Simulation summary

MACE-MPA-0 (machine-learned potential) gives tetragonal Pt₅Cu₄ (No. 139) (remark: without LO-TO splitting) a highest-frequency Γ mode without LO–TO splitting of 183 cm-1.
r²SCAN+SOC predicts that the (101) surface of Zr4RuRh (P4/mmm) (12.5 Å film) has a density of states within about 0.2 eV of the Fermi energy of 0.823 states/eV per atom.